a-InGaZnO₄ model prepared by cooling at 3 K/ps, O atom (bonded to 2 In, 1 Ga and 1 Zn; 2.78 Å from the defect) at an O vacancy holding two H (charge 0; as two H on metals; the missing O was bonded to 2 In and 2 Zn; nearest metals In at 2.0 Å, Zn at 2.0 Å, Zn at 2.2 Å, In at 2.7 Å and Ga at 3.3 Å)
functional: r2SCAN
remark: not checked against measurements; a learned potential made the glass; with the core hole its sign may differ
initial-state O 1s binding-energy shift (relative to its element's mean in the defect-free film): 0.28 eV
initial-state O 1s binding-energy shift (relative to the same atom without the defect): 0.13 eV

amorphous In-Ga-Zn oxide (In:Ga:Zn = 2:3:1), O atom (bonded to 1 In and 2 Ga; 2.48 Å from the defect) at an O vacancy (charge +2; the missing O was bonded to 2 In, 1 Ga and 1 Zn; nearest metals In at 2.0 Å, Zn at 2.0 Å, In at 2.4 Å, Ga at 2.6 Å and Ga at 3.6 Å)
functional: r2SCAN
remark: not checked against measurements; a learned potential made the glass; without the cell's charged background, about 0.2 eV higher per unit of positive charge; with the core hole its sign may differ
initial-state O 1s binding-energy shift (relative to its element's mean in the defect-free film): 0.05 eV
initial-state O 1s binding-energy shift (relative to the same atom without the defect): 0.27 eV

amorphous indium gallium oxide with an atomic In:Ga ratio of 3:1, O atom (bonded to 3 In and 1 Ga; 3.24 Å from the defect) at interstitial H (charge -1; as a hydroxyl; nearest metals In at 2.5 Å, In at 2.6 Å, In at 2.8 Å, In at 3.0 Å and In at 3.3 Å)
functional: r2SCAN
remark: not checked against measurements; a learned potential made the glass; it may ionize in a larger cell; metals trap two of the electrons, and in HSE06 such forms are almost never as stable as charge +1; without the cell's charged background, about 0.2 eV higher per unit of positive charge; with the core hole its sign may differ
initial-state O 1s binding-energy shift (relative to its element's mean in the defect-free film): 0.14 eV
initial-state O 1s binding-energy shift (relative to the same atom without the defect): -0.07 eV

amorphous InGaZnO_x (In/Ga/Zn molar ratio 5/1/3), O atom (bonded to 2 In, 1 Ga and 1 Zn; 3.16 Å from the defect) at an O vacancy holding two H (charge 0; as two H on metals; the missing O was bonded to 2 In, 1 Ga and 1 Zn; nearest metals Zn at 2.1 Å, Ga at 2.1 Å, In at 2.2 Å, In at 2.3 Å and In at 3.4 Å)
functional: r2SCAN
remark: not checked against measurements; a learned potential made the glass; with the core hole its sign may differ
initial-state O 1s binding-energy shift (relative to its element's mean in the defect-free film): 0.11 eV
initial-state O 1s binding-energy shift (relative to the same atom without the defect): 0.07 eV

amorphous InGaZnO_x (In/Ga/Zn molar ratio 1/2/1), O atom (bonded to 3 In and 1 Zn; 3.56 Å from the defect) at interstitial H (charge -1; as a hydroxyl; nearest metals In at 2.5 Å, Zn at 2.6 Å, In at 2.7 Å, In at 2.7 Å and Zn at 2.8 Å)
functional: r2SCAN
remark: not checked against measurements; a learned potential made the glass; it may ionize in a larger cell; metals trap two of the electrons, and in HSE06 such forms are almost never as stable as charge +1; includes a lasting rearrangement of the glass; without the cell's charged background, about 0.2 eV higher per unit of positive charge; with the core hole its sign may differ
initial-state O 1s binding-energy shift (relative to its element's mean in the defect-free film): -0.06 eV
initial-state O 1s binding-energy shift (relative to the same atom without the defect): 0.07 eV

amorphous InGaZnO_x (In/Ga/Zn molar ratio 3/1/1), O atom (bonded to 2 In, 1 Ga and 1 Zn; 2.82 Å from the defect) at an O vacancy holding one H (charge -1; as H on metal; the missing O was bonded to 2 In and 2 Zn; nearest metals Zn at 1.7 Å, Zn at 1.9 Å, In at 2.4 Å, Zn at 2.5 Å and Ga at 3.2 Å)
functional: r2SCAN
remark: not checked against measurements; a learned potential made the glass; it may ionize in a larger cell; metals trap two of the electrons, and in HSE06 such forms are almost never as stable as charge +1; includes a lasting rearrangement of the glass; without the cell's charged background, about 0.2 eV higher per unit of positive charge; with the core hole its sign may differ
initial-state O 1s binding-energy shift (relative to its element's mean in the defect-free film): 0.26 eV
initial-state O 1s binding-energy shift (relative to the same atom without the defect): 0.06 eV

amorphous Ga-Zn oxide (Ga:Zn = 1:1), O atom (bonded to 2 Ga and 2 Zn; 3.05 Å from the defect) at an O vacancy holding two H (charge +2; as one H on metal and a hydroxyl; the missing O was bonded to 2 Ga and 1 Zn; nearest metals Ga at 1.9 Å, Ga at 1.9 Å, Ga at 3.5 Å, Zn at 3.8 Å and Ga at 3.8 Å)
functional: r2SCAN
remark: not checked against measurements; a learned potential made the glass; includes a lasting rearrangement of the glass; without the cell's charged background, about 0.2 eV higher per unit of positive charge; with the core hole its sign may differ
initial-state O 1s binding-energy shift (relative to its element's mean in the defect-free film): 0.25 eV
initial-state O 1s binding-energy shift (relative to the same atom without the defect): 0.20 eV

amorphous indium gallium oxide with an atomic In:Ga ratio of 1:2, O atom (neighbours Ga at 1.86 Å (which has 4 O), In at 2.09 Å (5 O), In at 2.18 Å (4 O); 2.62 Å from the defect) at an O vacancy holding one H (charge -1; as H on metal; the missing O was bonded to 2 In and 1 Ga; nearest metals In at 1.6 Å, Ga at 1.8 Å, In at 2.5 Å, Ga at 3.1 Å and Ga at 3.3 Å)
functional: r2SCAN
remark: not checked against measurements; a learned potential made the glass; metals trap two of the electrons, and in HSE06 such forms are almost never as stable as charge +1; without the cell's charged background, about 0.2 eV higher per unit of positive charge; with the core hole its sign may differ
initial-state O 1s binding-energy shift (relative to its element's mean in the defect-free film): -0.55 eV
initial-state O 1s binding-energy shift (relative to the same atom without the defect): -0.51 eV